Computed values

With HSE06-D3(BJ)//r²SCAN+rVV10 with a CCSD(T) cluster correction, we obtain for the reaction O-H* + ZnEt2 → O-ZnEt* + C2H6 (first ligand exchange) on α-cristobalite SiO2(101) with 2.4 OSiMe3 and 2.4 OH per nm² (1.63 nm² cell) (remark: not checked against measurements) an adsorption energy before reaction (negative if bound) of -0.74 eV, a reaction energy (from the separated reactants to the separated products) of -1.44 eV, a reaction energy (from the separated reactants to the adsorbed products, before desorption) of -1.70 eV and a desorption energy of the gaseous product of 0.26 eV.